Computed values

compound  space group  system  theory  remark  result
amorphous InGaZnO4 with 6.9 OH per nm²  -  band of the Al-Cl stretch of Cl bonded to Al (one mode per cell) at the reacting site before the step O-AlCl2* + H2O → O-AlCl(OH)* + HCl (earlier: AlCl3 monomer binds at O-H and loses Cl as HCl), 1.2 nm² cell  rev-vdW-DF2  one small patch, and a learned potential made the glass  average length of the stretching bonds 2.110 Å
parallel bilayer of Bi2Se3 sliding from AbCaB CaBcA to AbCaB AbCaB stacking  -  sites lettered from the bottom, anions in capitals  rev-vdW-DF2  not checked against measurements; sensitive to the choice of valence shells  interlayer binding energy (in AbCaB CaBcA stacking) 20.02 meV/Å²; sliding barrier (out of AbCaB CaBcA stacking) 51.10 meV per unit cell; sliding barrier per area (out of AbCaB CaBcA stacking) 3.441 meV/Å²; sliding barrier (out of AbCaB AbCaB stacking) 10.29 meV per unit cell; peak interlayer shear stress (out of AbCaB CaBcA stacking) 650 MPa
bare (0001)-oriented ruthenium surface  -  C atom (bonded to H and 2 C, and to Ru of the surface; one of 2 alike) of intact adsorbed HfCp2Me2, coverage 0.99 per nm²  RPBE ΔSCF on r²SCAN+rVV10 geometries  its lab check passed, but had no case like this; partly dissociated, with a bond stretched by over 18%  C 1s binding energy (referenced to the Fermi level, calibrated to one measured line) 284.08 eV
GeSe with an amorphous structure  -  reaction Ge-Ge + H2 → Ge-H + H-Ge of one molecule with one Ge-Ge bond, at one 2.7 Å bond picked for a low transition state, with the attacked Ge bonded to 3 Se and 1 Ge, and the leaving Ge to 2 Se and 2 Ge at angles of 101°, 113° and 127° to the bond  PBE0-D3(BJ) on r²SCAN+rVV10 geometries  the same calculation in r2SCAN+rVV10 missed its lab check on reaction energies; a learned potential made the glass; other bonds change too  ΔE_rxn (vs. free molecule + empty glass, negative = favourable) 0.29 eV
reaction Si2H6* → 2 SiH3* on Ni/Si-terminated NiSi(111) precovered with 1.7 CH2CHCH2 per nm²  -  1.16 nm² cell  r²SCAN+rVV10//rev-vdW-DF2  the same calculation in rev-vdW-DF2 missed its lab check on clean surfaces' barriers; an adsorbed state may be short-lived; it may split as it lands; the saddle has no imaginary mode on a rigid slab; the surface itself rearranges; an earlier saddle may be higher  activation barrier relative to the adsorbed reactant 0.01 eV
CdTe  F-43m, #216  in compression along [100], other stresses relaxed  r²SCAN  -  compressive true stress σ_true at 12% compressive strain 1.91 GPa; compressive true stress σ_true at 14% compressive strain 2.06 GPa; compressive true stress σ_true at 16% compressive strain 2.19 GPa; compressive true stress σ_true at 18% compressive strain 2.30 GPa; compressive true stress σ_true at 20% compressive strain 2.41 GPa; compressive true stress σ_true at 22% compressive strain 2.52 GPa
amorphous Ga-Zn oxide (Ga:Zn = 2:1)  -  O atom (bonded to 2 Ga and 1 Zn at 1.82 to 1.96 Å), defect-free, quenched sample 3  r²SCAN  such values missed their lab check; a learned potential made the glass  C_Q (e²qQ/h) of ¹⁷O 5.89 MHz; EFG asymmetry parameter η 0.45
the aqueous cleavage of the Si-C bond of SiF3-CH2NH2 (a cluster model of a low-k film, as made or after a plasma) by F⁻  -  3 further explicit waters, etchant at 1 mol/L, associative path  ωB97M-V/SMD//B3LYP-D4  this method missed its lab check  largest free energy barrier at 25 °C measured from the reactants or any preceding minimum 112.6 kJ mol⁻¹; log10 of the pseudo-first-order Eyring rate constant per bond in s⁻¹ at 25 °C and 1 mol/L etchant -6.9; log10 of the dilute-limit bimolecular TST rate constant per bond in M⁻¹ s⁻¹ at 25 °C 0.6
Pb2ZrTiO6  R3m  Cr on Pb's site, on the 3a site with 9 O neighbours at a mean 2.77 Å  HSE06  a lower state may be missing; this method missed its lab check on levels  no-phonon line energy for electron trapping by the defect in charge state +1 2.05 eV; reorganisation energy λ for electron capture by a centre of charge +1 1.97 eV; mean energy of the phonons coupled to electron capture by a center of charge +1 46 meV; classical ΔEb for nonradiative electron capture at charge +1 0.00 eV
(0001)-oriented wurtzite Al0.67Sc0.33N between shorted (110)-oriented molybdenum electrodes  -  8 cation planes thick, ordered alloy with zigzag chains of the rarer cation, bcc Mo strained to fit the film, abrupt single-domain model, with 1 N removed and 1 O added for each outermost cation at its top interface, polarized away from the top interface  LDA on r²SCAN+rVV10 geometries  the same calculation in HSE06 missed its lab check  φBn at the interface where P points from the electrode into the film 0.72 eV; n-type Schottky barrier with polarisation pointing towards the interface 1.15 eV; hole Schottky barrier height with polarization pointing away from the interface 2.15 eV; hole Schottky barrier height with polarization pointing toward the interface 1.72 eV
cyclo[CH(SiI)CHCHCHCH]* on Co/Si-terminated CoSi2(110)  -  -  RPBE//rev-vdW-DF2  the same calculation in rev-vdW-DF2 missed its lab check  E_f (vs. HI(g), SiH4(g), CH4(g), H2(g)) 5.78 eV
(0001) surface of β-Si3N4 terminated by NH2 (6.0 nm⁻²) and NH (6.0 nm⁻²)  -  etch step (*N)2(*NH)HfF + HF(g) → (*N)2HfF2···*NH2 (HF adding across the Hf-N back bond (to *NH); Hf in place of the reacting Si atom; the site also has a dative bond to *NH), 1.50 nm² cell  transition-state theory on HSE06-D3(BJ)//r²SCAN+rVV10  r2SCAN+rVV10 missed its lab check on barriers  log10 of the rate of passage through the TS in s⁻¹ per free site from the gas-phase reactant at 1 Torr and 250 °C 2.6; log10 of the rate of passage through the TS in s⁻¹ per free site from the gas-phase reactant at 1 Torr and 600 °C 2.9; log10(k/s⁻¹) for barrier crossing from the adsorbed state at 25 °C 0.9; log10(k/s⁻¹) for barrier crossing from the adsorbed state at 250 °C 6.3; log10(k/s⁻¹) for barrier crossing from the adsorbed state at 600 °C 9.1
(11-21)/[1-100] symmetric tilt GB in hcp Ti  -  pulled along its normal at 0 K with the lateral lattice held, 36-site bicrystal 5.1 Å across at its narrowest with boundaries 13 Å apart, 450 eV cutoff  PBEsol  not checked against measurements; a lower structure of the boundary may exist; the cell's two boundaries interact; usually a few % past an instability  ideal tensile strength (maximum normal stress) 19.0 GPa
the gas-phase protolysis MnCp2 + CH3OH → Mn(CH3O)Cp + CpH  -  -  r²SCAN-D4//ωB97X-D3(BJ)  the same calculation in ωB97M-V missed its lab check on transition metals' reaction enthalpies; a ground state's spin is unsure  enthalpy of reaction at 298 K 35.6 kJ mol⁻¹
glassy In2O3  -  In atom (bonded to 6 O; 3.97 Å from the defect) at an O vacancy holding one H (charge -1; as H on metal; the missing O was bonded to 3 In; nearest metals In at 1.7 Å, In at 1.9 Å, In at 2.2 Å, In at 3.3 Å and In at 3.7 Å)  HSE06 on r²SCAN geometries  such values missed their lab check, which had only other elements; a learned potential made the glass; the structure isn't a minimum in HSE06; it may ionize in a larger cell; metals trap two of the electrons, and in HSE06 such forms are almost never as stable as charge +1  QCC C_Q for In-115 196 MHz
rutile GeO2  P4_2/mnm, #136  diffusion of interstitial tungsten, path: the lowest for long-range travel along one line, charge +3  r²SCAN  a rival form or path lies close; not checked against measurements  activation volume for migration (positive when the barrier increases with pressure) -2.4 Å³
Ir dissolved interstitially in a-Si:H with 10% H  -  mean over cells' lowest sites  HSE06 on r²SCAN geometries  not checked against measurements; a learned potential made the glass; an electronic state is unsure  ε(0/1+) − Ev 0.51 eV; ε(1−/0) − Ev 0.86 eV
the aqueous cleavage of the Ti-O bond of Ti(OH)3-OTi(OH)3 (a cluster model of TiO2) by HF2⁻  -  4 further explicit waters, etchant at 1 mol/L, a path on which the metal first binds the new group  r²SCAN-D4/SMD//B3LYP-D4  this method missed its lab check; the metal has fewer neighbors than in many solids, so may react far more easily than its film; the metal may hold too few waters; ωB97M-V's barriers on metals are below measured ones; forms with a further bridge, which can be much lower, were left out  largest free energy barrier at 25 °C measured from the reactants or any preceding minimum 44.4 kJ mol⁻¹; log10 of the pseudo-first-order Eyring rate constant per bond in s⁻¹ at 25 °C and 1 mol/L etchant 5.0
gas-phase dissociation AsMe2(OSiMe3)⁺ → AsMe2⁺ + OSiMe3  -  -  ωB97M-V//ωB97X-D3(BJ)  not checked against measurements  D(0 K) 3.54 eV
α-Al2O3  -  gold substituting for aluminum (Au_Al), net spin 1 μB at charge +1 and 2 μB at charge 0  DD-r²SCAN  such values missed their lab check  vertical emission energy for radiative capture of an electron by the defect in charge state +1 5.33 eV; vertical defect-to-conduction-band transition energy, initial charge 0 8.36 eV; vertical emission energy for radiative capture of a hole by the defect in charge state 0 1.79 eV; vertical photoionisation energy for hole release from charge state +1 4.82 eV
Mo3Si  Pm-3n  Ca migration by the vacancy mechanism, on Mo's site, paired with a vacancy of Mo  PBEsol on r²SCAN geometries  not checked against measurements; activation energies built on it missed their lab check  energy barrier for migration parallel to [010] 4.18 eV; upper bound on the migration barrier for three-dimensional diffusion 4.34 eV; highest saddle-point energy for solute jumps, relative to the most stable solute–vacancy pair 4.18 eV
amorphous In-Ga oxide (In:Ga = 1:5)  -  O atom (bonded to 1 In and 3 Ga; to 1 In and 2 Ga without the defect; 2.64 Å from the defect) at an O vacancy with two H 4.0 and 5.8 Å away (charge +2; as one H on metal and a hydroxyl; the missing O was bonded to 3 Ga; the metals nearest to the vacant site are Ga at 2.1 Å, Ga at 2.2 Å, Ga at 2.6 Å, Ga at 2.8 Å and Ga at 3.0 Å)  r²SCAN  not checked against measurements; a learned potential made the glass; includes a lasting rearrangement of the glass; without the cell's charged background, about 0.2 eV higher per unit of positive charge; with the core hole its sign may differ  O 1s XPS binding energy shift (initial-state approximation) referenced to the mean of all O sites in the defect-free film 0.03 eV; initial-state chemical shift of the O 1s XPS binding energy from the same atom's defect-free value -0.13 eV
bare hexagonal La2O3(0001)  -  O atom (bonded to Mo, and to La of the surface; one of 2 alike) of intact adsorbed MoO2Cl2, coverage 0.83 per nm²  r²SCAN+rVV10  -  interatomic distance between bonded O and Mo atoms 1.72 Å; length of the O-La bond to the substrate 2.61 Å; vertical distance above the highest heavy atom of the adsorbate-free surface 2.0 Å
elementary step CO* → C* + O* on a NbSi2(10-12) slab with Si termination and 13.7 Si/nm² precoverage  -  1.53 nm² cell  harmonic transition-state theory on rev-vdW-DF2  this method missed its lab check on clean surfaces' barriers; the surface itself rearranges; the layer has a lower arrangement that the search missed  decadic logarithm of the forward rate coefficient in s⁻¹ at 200 °C 4.5; decadic logarithm of the forward rate coefficient in s⁻¹ at 300 °C 6.0; decadic logarithm of the forward rate coefficient in s⁻¹ at 400 °C 7.1
cyclo[C(CH2)CHCHCHCH] adsorbate on Al-terminated D023-ZrAl3(110)  -  -  detailed balance with unit sticking on rev-vdW-DF2  this method missed its lab check on binding energies  log10(k_des/s⁻¹) at 200 °C -3.5; log10(k_des/s⁻¹) at 300 °C 0.1; log10(k_des/s⁻¹) at 400 °C 2.5
amorphous In-Ga-Zn oxide (In:Ga:Zn = 2:1:1)  -  O atom (bonded to 1 In, 1 Ga and 2 Zn; 3.10 Å from the defect) at an O vacancy (charge +2; the missing O was bonded to 1 In, 2 Ga and 1 Zn; nearest metals Ga at 2.1 Å, Ga at 2.3 Å, In at 2.7 Å, Ga at 3.0 Å and Zn at 3.0 Å)  LAK on r²SCAN geometries  such values missed their lab check; a learned potential made the glass; includes a lasting rearrangement of the glass  C_Q (e²qQ/h) of ¹⁷O -2.95 MHz
hydrogen interstitial defect in a-In-Sn-O, In/Sn = 9/1  -  -  r²SCAN  a learned potential made the glass; not checked against measurements; the RPA puts such levels lower in energy  σ[ε(+1/-1)] across samples (lowest-energy site for each q, only the hydride for q = -1) 0.11 eV
GaP  -  phosphorus self-interstitial (P_i), net spin 0 μB at charge +1 and 1 μB at charge 0, in a metastable form at charge +1  DD-r²SCAN  such values missed their lab check  lattice relaxation energy in charge state +1, starting from the relaxed structure of charge state 0 0.24 eV; electron–phonon coupling strength (Huang–Rhys factor) in charge state +1, from the geometry of charge state 0 25; effective phonon energy at charge +1, +1/0 configuration coordinate 9 meV; lattice relaxation energy in charge state 0, starting from the relaxed structure of charge state +1 0.25 eV; electron–phonon coupling strength (Huang–Rhys factor) in charge state 0, from the geometry of charge state +1 18; effective phonon energy at charge 0, +1/0 configuration coordinate 13 meV
zircon (ZrSiO4)  -  defect pair of yttrium substituting for zirconium and hydrogen at an interstitial site (Y_Zr–H_i), charge 0, C1 symmetry, atom: the defect's H, with 1 O as neighbours  r²SCAN  the structure may be metastable in r2SCAN  largest principal self-force constant with all other atoms frozen 36.3 eV/Å²; second-largest eigenvalue of the single-atom Hessian (all other atoms frozen) 5.43 eV/Å²; on-site IFC (softest axis, other atoms fixed) 2.01 eV/Å²; harmonic ZPE(H) − ZPE(D) 90 meV
the transition state of the gas-phase ligand exchange SiF4 + BCl3 → SiClF3 + BCl2F  -  singlet path  ωB97X-D3(BJ)  -  r(Si–F) for the bond being broken 1.80 Å; Si-F Mayer bond order (breaking bond) 0.65; r(B–Cl) for the bond being broken 1.93 Å; B-Cl Mayer bond order (breaking bond) 0.84; r_Si–Cl (forming bond) 2.31 Å; Mayer's bond order for the nascent silicon-chlorine bond 0.68
CH2CHCH2-precovered Ir(111) (1.9 CH2CHCH2 per nm²) with adsorbed NH2  -  1.03 nm² cell  r²SCAN+rVV10//rev-vdW-DF2  the same calculation in rev-vdW-DF2 missed its lab check on clean surfaces  formation energy ΔEf with respect to gaseous NH3 and H2 -0.38 eV; shift in adsorption energy vs. the clean surface (positive if weaker) 0.22 eV
Ge substituting for W in amorphous W64B20N16  -  mean over sites  r²SCAN  not checked against measurements; a learned potential made the glass; only 2 sites gave a value; sites were chosen for an easy hop of the host's atom  impurity–vacancy binding energy with a neighboring V_W (positive values mean attraction) 0.31 eV; Em (hop into adjacent W vacancy) 0.32 eV; Ea(vacancy hop) − Ea(W self-hop), from barrier difference minus vacancy binding -0.88 eV